First-principles data

| Formula | System | Method | Remark | Result |
|---|---|---|---|---|
| low-cristobalite SiO2(101) carrying 4.9 single (Q³) SiOH groups per 100 Å² | reaction O-H* + WCl6 → O-WCl5* + HCl (first ligand exchange), cell area 1.63 nm² | HSE06-D3(BJ)//r²SCAN+rVV10 | r2SCAN+rVV10 missed its lab check on barriers; a lower path may exist | forward barrier from the adsorbed state 0.78 eV; transition-state energy relative to the separated reactants 0.12 eV; reverse barrier from the adsorbed products 1.18 eV; overall barrier for reaction and desorption, taken as the largest uphill energy difference from any earlier to any later state 0.78 eV |
| baddeleyite-type HfO2 | Sc-Ta pair (ScHf–TaHf), charge -1, spin 1/2, about C1 symmetry, nucleus: Ta with 7 O at 2.01 to 2.24 Å, part of the defect and with the most spin | PBEsol on HSE06 geometries | transition-metal guests' couplings missed their lab check; much of the isotropic part may be the PAW potential's error; the PAW potential made test molecules' isotropic parts too large; the orbital term is left out, and may be large; the isotropic part lacks core polarization | isotropic hyperfine coupling constant of ¹⁸¹Ta -262 MHz |